Simulation summary

Calculations on a regular Si–O bond near the SiO2/Si0.75Ge0.25(001) interface, with the Si0.75Ge0.25 strained to Si (0.8 Å into the amorphous SiO2 from interface 1, total charge 0, reaction: Si-O + HF → Si-F + H-O) with HSE06 (remark: one path at one site in one model; not checked against measurements) yield an energy of the initial state with respect to the neutral site plus free HF of -0.01 eV, an ETS relative to neutral site + HF(g) of 1.68 eV and a formation energy of the final state from the neutral site and gas-phase HF of 1.32 eV.
Calculations on an O vacancy near the interface of SiO2 on the polar faces of 4H-SiC (3.5 Å into the amorphous SiO2 from interface 1, the Si face, (0001), of 4H-SiC against SiO2, total charge 0, reaction: Si-Si + HF → Si-F + H-Si) with HSE06 (remark: one path at one site in one model; only one step of a longer route, starting from an intermediate; not checked against measurements) yield an energy of the initial state with respect to the neutral site plus free HF of 0.40 eV, an ETS relative to neutral site + HF(g) of 1.23 eV and a formation energy of the final state from the neutral site and gas-phase HF of -2.15 eV.
Calculations on an O vacancy near the interface of monoclinic HfO2(001) on amorphous SiO2 (6.0 Å into the amorphous SiO2 from interface 1, total charge 0, reaction: Si-Si + HF → Si-F + H-Si) with RPBE (remark: one path at one site in one model; not checked against measurements) yield an energy of the initial state with respect to the neutral site plus free HF of 0.15 eV, an ETS relative to neutral site + HF(g) of 1.93 eV and a formation energy of the final state from the neutral site and gas-phase HF of -0.64 eV.